Calculations on a C atom (bonded to 3 H and C; one of 3 alike) of intact adsorbed tBuNH2 on Rh(111) (clean surface) (surface coverage 1.01 nm⁻²) with r2SCAN ΔSCF on r2SCAN+rVV10 geometries (remark: not checked against measurements) yield a core-level C 1s binding-energy shift (relative to C bonded to 3 H and C in gaseous tBuNH2, after adding the adsorbate-free surface's work function) of -0.65 eV, an initial-state part of the C 1s shift (relative to C bonded to 3 H and C in gaseous tBuNH2, after adding the adsorbate-free surface's work function) of 1.61 eV and a final-state (screening) part of the C 1s shift (relative to C bonded to 3 H and C in gaseous tBuNH2, after adding the adsorbate-free surface's work function) of -2.26 eV.
Calculations on the point defect Os_Al in α-aluminium oxide (R-3c) (charge +3, spin 1, about C1 symmetry, nucleus: O with 1 Os at 1.83 Å and 3 Al at 1.93 to 2.17 Å, 1.83 Å from the atom with the most spin) with DD-PBE0 on HSE06 geometries (remark: the sign means little, as η is near 1) yield a quadrupole coupling eQVzz/h of ¹⁷O of -2.93 MHz.
Calculations on the point defect Rh_Si in 4H-silicon carbide (P63mc) (4H polytype, charge +1, on the Si site with 4 C at 1.89 to 1.90 Å, atom: Si with 4 C at 1.88 to 1.90 Å, 3.1 Å from the defect) with PBEsol ΔSCF on r2SCAN geometries (remark: such values missed their lab check; the frozen core may make Si's shifts 10 to 20% too large) yield a core-level Si 2p binding-energy shift (relative to the same site in the perfect crystal) of 0.33 eV and a core-level Si 2p binding-energy shift (relative to the mean over Si's sites in the perfect crystal) of 0.35 eV.
Calculations on the point defect Te_C in carbon (Fd-3m) (defect charge +1, spin moment 1 μ_B, 1×10²⁰ defects per cm³, phonon-electron scattering not included) with PBEsol (partly with r2SCAN force constants) + T-matrix and Boltzmann transport (remark: the same calculation in r2SCAN missed its lab check on dopants that give free carriers; leaves out scattering by the defect's spin or reorientation; from a small supercell, whose images affect the defect strongly) yield a mean phonon-defect scattering rate from the force-constant change alone (4 THz) of 7.9 ns⁻¹, a mean phonon-defect scattering rate from the force-constant change alone (6 THz) of 280 ns⁻¹, a mean phonon-defect scattering rate from the force-constant change alone (8 THz) of 170 ns⁻¹, a mean phonon-defect scattering rate from the force-constant change alone (12 THz) of 130 ns⁻¹, a mean phonon-defect scattering rate from the force-constant change alone (16 THz) of 160 ns⁻¹ and a mean phonon-defect scattering rate from the force-constant change alone (24 THz) of 110 ns⁻¹.
Calculations on a surface O atom (bonded to H and 2 Hf; 0.1 Å above the adsorbate-free surface's top heavy atom) beside reacted SiMe3(OH) (split into C3H9OSi (on Hf) and H (on O)) on bare monoclinic HfO2(-111) (coverage 0.76 per nm²) with r2SCAN+rVV10 (remark: other products may be lower) yield a bond length O-H of 0.96 Å, a shortest bond length O-Hf of 2.15 Å and a longest bond length O-Hf of 2.23 Å.
Calculations on the gas-phase dissociation Co(CO)2(NO)(py)⁺ → Co(CO)2(py)⁺ + NO (py: pyridine) with ωB97M-V//ωB97X-D3(BJ) (remark: not checked against measurements; spin-contaminated) yield a dissociation energy at 0 K of 0.77 eV.
Calculations on a Ge_Al-Ga_Al pair in aluminum nitride (charge -1, atom: N with 2 Al at 1.85 to 1.87 Å, 1 Ga at 1.94 Å and 1 Ge at 2.01 Å, 1.9 Å from the defect) with PBEsol ΔSCF on r2SCAN geometries (remark: such values missed their lab check) yield a core-level N 1s binding-energy shift (relative to the perfect crystal) of -0.57 eV.
With PBEsol, we obtain for Ar_Mo at a ⟨100⟩-type edge dislocation in molybdenum (Im-3m) (dislocation with b = ⟨100⟩ lying along ⟨011⟩ in the (011) slip plane, defect–image distance 8.9 Å along the line) a distance from Ar to its nearest atom (at the core) of 2.55 Å, a Löwdin charge of Ar (at the core) of 0.30 e, a distance of its best site from the core's centre of 1.4 Å and an excess Voronoi volume of its best site in the clean core of 23.7 %.